Ti<sub>4</sub>Nb<sub>4</sub>Zn(100) slab (I4/mmm), 14.0 Å film / PBEsol / surface energy 2.3 J/m2
MgY<sub>2</sub>AlN (P4/mmm), neutral antisite Mg on the Al sublattice, 40-atom cell / HSE06 / density of states within about 0.4 eV of the Fermi level 0.178 states/eV per atom